Calculated properties

InPt2Ge (Pmn21) by r2SCAN -> formation energy -0.53 eV per atom